Simulation summary

We ran r²SCAN on monoclinic W4BC [P2/c] ((100) biaxial strain, ε_∥ = +1.5%, ε_⊥ = 0) and found that its N(E) within ~0.4 eV of E_F is 0.433 states/eV per atom, its strain energy E_s is 12.29 meV per atom and its average in-plane stress (σ_xx + σ_yy)/2 (tensile > 0) is 10.11 GPa.
When rhombohedral ZrTi6Sn4 [R-3m] (+2% (0001) biaxial strain) is calculated with DFT-LDA, the N(E) within ~0.4 eV of E_F is 1.125 states/eV per atom.
We ran HSE12s on tetragonal La5Cd2Sn [I4/mcm] ((001) biaxial strain, ε_∥ = -3.6%, ε_⊥ = 0) and found that its N(E) within ~0.4 eV of E_F is 1.055 states/eV per atom, its strain energy E_s is 26.62 meV per atom and its average in-plane stress (σ_xx + σ_yy)/2 (tensile > 0) is -3.837 GPa.
When trigonal PdCo3Au3In5 [P3m1] is calculated with r²SCAN, the N(E) within ~0.4 eV of E_F is 0.473 states/eV per atom, the spin polarization near the Fermi level is -24.92 % and the largest on-site spin moment is 1.735 Bohr magnetons.